formula; symmetry; system; theory; remark; VBM depth below vacuum [eV]; observed
potassium fluoride (KF); Fm-3m; (110) slab, 3.8 Å thick layer; LDA; -; 6.15; KF (Fm-3m): ionisation energy 10.44 eV (photoelectric threshold)
diamond-cubic Ge; Fd-3m; (111) slab, film thickness: 16.6 Å, termination: H; r2SCAN; -; 4.56; -
Hg2ZnTe3; Imm2; (100) surface, 9.1 Å film; TPSS; -; 5.09; -
ordered Zr0.5Ti0.5PCl; Pm; free-standing 2D crystal, 2-layer slab; LDA; doubtful; 6.53; -
scandium tin oxide (Sc2SnO5); -; (001) slab, ~10 Å thick, indexed on the ordered crystal's axes, outermost O replaced by Se; HSE06; -; 5.85; -
ScSbSeTe2; Cm; free-standing 2D crystal, 2-layer slab; LDA; doubtful; 4.97; -
ordered GaP0.5Sb0.5; -; (11-20) slab, approx. thickness 8 Å, As instead of the outermost Sb; LDA; -; 5.39; -
ordered In0.5Ga0.5Se; -; free-standing 2D crystal; LDA; doubtful; 6.04; -
magnesium lanthanum titanium oxide (MgLa2TiO6); P2_1/c; (010) slab, 8.4 Å thick layer; PBEsol; -; 5.88; -
monoclinic Cu2GeS3; -; (010) slab, 5.7 Å thick layer; r2SCAN+D3(BJ)-ATM; -; 5.32; -
wurtzite InAs; P6_3mc; (11-20) slab, 8.6 Å thick layer; PBEsol; -; 5.12; InAs (F-43m): ionisation energy 5.3 eV (photoemission threshold)
alpha-quartz GeO2; P3_221; (0001) slab, 5.6 Å thick layer; PBE; -; 7.94; -
MoSSe; Cm; free-standing 2D crystal, 1L; HSE06@PBE; -; 5.70; -
ordered PbS0.75Se0.25; R-3m; (10-10) slab, 3.6 Å thick layer; r2SCAN; -; 4.58; -
ordered Mg0.5Zn0.5Te; R3m; (11-20) slab, 8.8 Å thick layer; PBEsol; -; 5.55; -
strontium zinc antimonide (SrZn2Sb2); P-3m1; (11-20) slab, 9.0 Å thick layer; r2SCAN; -; 3.91; -
ordered InP0.4As0.4Sb0.2; I-4m2; (100) slab, 4.3 Å thick layer; LDA; -; 4.97; -
wurtzite AlN; P63mc; (10-10) surface, 13.5 Å film; rVV10; -; 5.79; AlN (P63mc): ionisation energy 9.5 eV (air-exposed epitaxial film, unchanged after sputter and anneal, synchrotron ARUPS)
scandium indium aluminum nitride (Sc2InAl3N6); P31m; (10-10) slab, 9.8 Å thick layer; PBE; -; 4.34; -
chalcopyrite InAgTe2; -; (110) slab, 9.3 Å thick layer; PBEsol; -; 5.21; -
Cd2SiO4; Pbam; (010) slab, 4.9 Å thick layer; PBEsol+D3; -; 4.76; -
GaCuSeTe; Cc; (010) slab, 12.5 Å thick layer; PBE; -; 4.93; -
ordered SiAs0.5P0.5; Cm; free-standing 2D crystal, 1L; PBE+D3(BJ); doubtful; 5.65; -
low cristobalite (SiO2); -; (001) slab, 7.0 Å thick layer; PBEsol; -; 8.06; SiO2 (amorphous): ionisation energy 9.4 eV
GaAl2P2As; Imm2; (010) surface, 17.8 Å film; PBEsol; -; 5.32; -
ordered Sc0.5Al0.5N; P3m1; (11-20) slab, 5.0 Å thick layer; PBEsol; -; 4.34; -
monoclinic HfO2; P21/c; (010) surface, 7.8 Å film; LDA; -; 3.79; -
Pt2Pd2Se4Te3S; -; sheet; MS2; doubtful; 5.36; -
MoW2S4Se2; -; free-standing 2D crystal; PBEsol; -; 5.59; -
Be4CdS3Se2; R3m; (11-20) slab, 3.6 Å thick layer; HSE06; -; 7.00; -
rhombohedral Bi2Se3; R-3m; sheet, 2 layers; LDA; -; 5.91; -
In2CS; R3m; (11-20) slab, 5.8 Å thick layer; LDA; -; 4.98; -